The reaction Hf(NMe2)4 → C8H23HfN4* + H* (by C-H scission; Hf(NMe2)4 = tetrakis(dimethylamido)hafnium) at a full inhibitor layer of 3-hexyne (bound by hexyne → C6H9* + ½ H2; 3.4 per nm²), less one molecule per cell, on bare Co(0001) (1.47 nm² cell) was studied in r²SCAN+rVV10, where its C–H distance between the reacting atoms in the transition state equals 1.73 Å, its H–Co distance between the reacting atoms in the transition state equals 1.59 Å and its C–Co distance between the reacting atoms in the transition state equals 2.35 Å.
Within transition-state theory on rev-vdW-DF2//r²SCAN+rVV10, the reaction Zr(NMe2)4 → C8H23N4Zr* + H* (by C-H scission; Zr(NMe2)4 = tetrakis(dimethylamido)zirconium) at a full inhibitor layer of butanethiol (bound by BuSH → C4H9* + S* + ½ H2; 2.7 per nm²), less one molecule per cell, on bare (110) face of tungsten (1.48 nm² cell, gas at 10 Pa) (remark: not checked against measurements; from a constrained structure, not a true saddle; its electronic state is in doubt; other bonds change too; the top may be a constrained point on the way into the layer; with estimated vibrations) is found to have an Arrhenius activation energy referenced to the adsorbed state at 250 °C of 0.06 eV and a log10 of the rate constant from the adsorbed state in s⁻¹ at 250 °C of 7.4.
MoO2Cl2(ads) → MoO2Cl(ads) + Cl(ads) on Mo(110) at an O precoverage of 6.2 nm⁻² (1.12 nm² cell) was studied in harmonic transition-state theory on optB88-vdW//rev-vdW-DF2 (remark: the same calculation in rev-vdW-DF2 missed its lab check on clean surfaces' barriers; the layer rearranges into a higher form than its reference, and a lower one may exist; an adsorbed state may be short-lived; it may split as it lands; no saddle, and the path may rise further; may be too fast, as any rise to the separated fragments isn't counted), where its log10 of the rate constant of the forward reaction in s⁻¹ at 200 °C equals 11.9, its log10 of the rate constant of the forward reaction in s⁻¹ at 300 °C equals 12.0 and its log10 of the rate constant of the forward reaction in s⁻¹ at 400 °C equals 12.1.
Within HSE06, amorphous indium gallium zinc oxide (In:Ga:Zn = 2:1:2 in atomic ratio) with interstitial chlorine (Fermi level at the conduction band minimum, against ½Cl2) (remark: a learned potential made the glass; not checked against measurements) is found to have a standard deviation of the formation energy over sites, charge state -1 of 0.46 eV.